Au2AgNiIn2 in C2, biaxially strained by +3% in the (010) plane by r2SCAN => V/N 18.6 Å3/atom
BaSrScNbO6 in Cm by LDA (remark: doubtful) => hole eff. mass (directional harmonic avg.) 1.795 mₑ
NbRh2Al3 in P4/mmm, biaxially strained by -1% in the (001) plane by PET-OMat-S (machine-learned potential) => V/N 14.5 Å3/atom
Au3Ag in Fmmm by PBEsol (remark: doubtful: it relaxed to a cell whose proportions differ from the given one's by over 8%) => calculated band gap 0.00 eV
MnAu7 in I4/mmm, in the MnPt7 lattice by MACE-MPA-0 (machine-learned potential) => highest Gamma-point phonon wavenumber of the calculated cell 213.8 cm⁻¹
RbKAlF5 in Pmmm, +3% [010]/[100] shear strain by r2SCAN => softest optical mode frequency at q = 0 (negative if unstable) 73.79 cm⁻¹, average electronic part of the relative permittivity 1.838, directionally averaged long-wavelength refractive index 1.356
MoCdInF6 in P312 by PBEsol => softest optical mode frequency at q = 0 (negative if unstable) 53.92 cm⁻¹
Cs2SrCdBi2 in P-4m2 by HSE06 => softest optical mode frequency at q = 0 (negative if unstable) 38.36 cm⁻¹
ordered Nb0.5Ta1.5Si in Fmm2 by r2SCAN => formation enthalpy -0.61 eV per atom
BaMgSeS in Pmm2 by PBEsol => V/N 26.4 Å3/atom
InCdSb in P63mc by r2SCAN (remark: without LO-TO splitting) => highest Γ-point phonon frequency 120 cm⁻¹
ordered Mg0.5Cd0.5S0.5Se0.5 in P3m1 by r2SCAN => V/N 25.7 Å3/atom
MgCrH6 in R-3 by MS-PBEl => mean density of states in a window of roughly ±0.2 eV centred on E_F 0.100 states/eV per atom, spin polarization ratio near the Fermi energy 32.47 %, maximum site-projected spin moment 2.619 Bohr magnetons
GaInSb2Te6 in Imm2 by PBEsol (remark: without LO-TO splitting) => highest Γ-point phonon frequency 137 cm⁻¹
Pt9CdIn2 in P-3m1 by PBEsol+SOC => mean density of states in a window of roughly ±0.4 eV centred on E_F 0.782 states/eV per atom
NaSbSe2 in R-3m, biaxially strained by +0.75% in the (11-20) plane by r2SCAN => strain energy per atom 0.725 meV per atom, average in-plane normal stress (+ tensile, − compressive) 0.591 GPa
AuGeTe4 in C2/m by r2SCAN (remark: without LO-TO splitting) => highest Γ-point phonon frequency 158 cm⁻¹
Rb3AgI2 in Immm by HSE06 => V/N 51.8 Å3/atom
Al3GaN2AsSb in Pmm2 by r2SCAN => formation enthalpy -0.51 eV per atom
CdZnOS in P4/nmm by HSE06 => mean density of states in a window of roughly ±0.2 eV centred on E_F 0.087 states/eV per atom
LaTi2Al4 in I4/mmm by r2SCAN => V/N 19.3 Å3/atom
MgGeN2O8 in C2/m by r2SCAN => mean bond length between the N site and its 4 nearest neighbours 1.398 Å
BaAg2GeSSe3 in P1, +2% [100] uniaxial strain, lateral dimensions fixed by evGW0@r2SCAN => calculated band gap 1.40 eV
V3NbC2N2 in Pmm2 by PBEsol+SOC => magnetic moment 0.03 μB/atom
Lu2ScS4 in Cm by PBEsol => mean density of states in a window of roughly ±0.4 eV centred on E_F 0.260 states/eV per atom, isotropic shear modulus μ (Hill approximation) 46.75 GPa, E_VRH 113.3 GPa, highest Gamma-point phonon wavenumber of the calculated cell 350.0 cm⁻¹, alloy formation enthalpy from the C2/m parent compounds Sc3S4 and Lu3S4 2.237 meV per atom, Poisson's ratio (Voigt–Reuss–Hill average) 0.212
Y2HfIn3 in P4/mmm by PBEsol => bulk elastic modulus 76 GPa
BaZnGe in P63/mmc, ε_biax = +2.4% in the (0001) plane, all other strains zero by optB88-vdW => calculated band gap 0.00 eV
Sc2CSe in P63/mmc, in the Y2CSe lattice by HSE12s => calculated smallest valence-to-conduction band gap at the same k-point 1.675 eV
BaCaCdSe3 in Cmcm, on the lattice of BaCaCdS3 by PBEsol => calculated smallest valence-to-conduction band gap at the same k-point 1.880 eV
PbCdSSe in R3m by HSE03 => calculated smallest valence-to-conduction band gap at the same k-point 1.370 eV
MgSc2In in C2/m by AM05 => mean density of states in a window of roughly ±0.4 eV centred on E_F 0.906 states/eV per atom
In2AlP3 in P-3m1, biaxially strained by -2% in the (0001) plane by CHGNet 0.3.0 (machine-learned potential) => strain energy per atom 4.056 meV per atom, average in-plane normal stress (+ tensile, − compressive) -1.756 GPa